Calculated properties

r²SCAN+rVV10 run on Au2SnF8 (P-1), at 300 K finished: κ_ph ∥ a = 2.0 W/(m K), κ_L,b = 1.3 W/(m K), lattice thermal conductivity along [001] = 1.7 W/(m K)